Within r²SCAN with independent particles and HSE06's gap, at 589 nm, defect chalcopyrite cadmium aluminum selenide (I-4) is found to have a refractive-index anisotropy Δn at 589 nm (when below the direct energy gap) of 0.020 and a n at 589 nm (for ħω < direct Eg) of 2.48.
AgBa2S2I2 (I4/mmm) was studied in r2SCAN, where its lowest principal value of ρe-ph at 300 K from the r2SCAN functional equals 31.48 μΩ cm.
Na2O2 (Pa-3) was studied in r²SCAN+rVV10, where its magnetic moment equals 0.0 μB/atom.
Ir4RuSr2B4 (Fmmm) was studied in r2SCAN, where its volume per atom equals 14 Å³ per atom.
Pd2TiMg (Fm-3m) was studied in r2SCAN, where its mass density equals 7.57 g cm⁻³, its ΔE vs. competing phases equals 28 meV atom⁻¹, its cohesive energy Ec equals 4.26 eV atom⁻¹ and its electronic DOS g(EF) equals 0.75 per eV per atom.
ZnCsAs (P63/mmc) was studied in r²SCAN+rVV10, where its theoretical band-gap energy equals 0.7 eV.
Within r²SCAN+rVV10, PaNa3Te4 (Cmmm) (remark: without LO-TO splitting) is found to have a highest phonon wavenumber at q = 0 (without LO–TO splitting) of 186 cm-1.
Pd2RhPa (P4/mmm) was studied in PBEsol, where its ΔHf equals -0.9 eV atom⁻¹.
Within r²SCAN+rVV10, platinum dibismuthide (PtBi2) (Fm-3m) is found to have a magnetic moment of 0.0 μB/atom.
Within HSE06, CuReO3F2 (P21/m) is found to have a theoretical Eg^dir of 1.39 eV.
ordered Tl4BSe3Br0.5Cl0.5 (P1) was studied in r2SCAN, where its volume per atom equals 30 Å³ per atom.
PbHgZrS4 (I-4) was studied in HSE06, where its theoretical band-gap energy equals 2.0 eV.
PtYI (R-3m) was studied in r²SCAN+rVV10, where its average effective mass of the heavier carrier equals 1.76 m0.
Within r2SCAN, SmVO4 (P21/c) is found to have a modulus of rigidity of 47.7 GPa and an elastic modulus of 126 GPa.
MgHgSe2 (I-42d) was studied in r²SCAN+rVV10, where its volume per atom equals 27 Å³ per atom.
Nb2MoOs (Fm-3m) was studied in PBEsol, where its electrical resistivity due to phonon scattering at 300 K along the least resistive direction equals 10.14 μΩ cm, its ratio of the largest to the smallest principal resistivity equals 1.00, its Ziman resistivity ρe-ph at T = 77 K equals 1.13 μΩ cm, its temperature coefficient of resistivity (TCR) due to electron-phonon scattering at 300 K equals 0.38 % per K, its electron momentum relaxation time at 300 K (Drude model) equals 20.3 fs and its plasma frequency (PBEsol) equals 4.88 eV.
Hf2Al3 (Fdd2) was studied in PBEsol, Reuss's bound at 300 K, where its PBEsol Reuss bulk modulus KR at 300 K equals 115.5 GPa.
Th3Ba3Sb2As4 (P-3m1) was studied in r²SCAN+rVV10, where its conduction-band density of states effective mass equals 0.73 m0, its minimum directional electron effective mass equals 0.25 m0, its heaviest principal electron mass equals 0.27 m0, its interband spacing to the next-higher band at the electron band edge equals 0.67 eV, its hole DOS mass equals 1.33 m0 and its minimum eigenvalue of the hole effective-mass tensor equals 0.51 m0.
LaSeCl (Pnma) was studied in r2SCAN, where its ion-clamped dielectric constant equals 6.34.
BeCa2Si3N6 (P1) was studied in r2SCAN, where its magnetic moment equals 0.0 μB/atom.
Within PBEsol, CaNi2Zn2 (I4/mmm) is found to have a volume per atom of 16 Å³ per atom.
LuBaAgSe3 (Cmcm) was studied in r²SCAN+rVV10 with independent particles and r²SCAN+rVV10's gap, where absorption reaches 1 per μm (remark: by direct transitions alone, 0.50 eV above the indirect gap), where its E(α = 1 μm⁻¹) equals 2.08 eV.
Within r²SCAN+rVV10, ordered SbSeI0.5Cl0.5 (Pmn21) is found to have a ΔHf of -0.5 eV atom⁻¹.
Within PBE, Pd3Tl2Se2 (R-3m) is found to have a volume per atom of 22 Å³ per atom.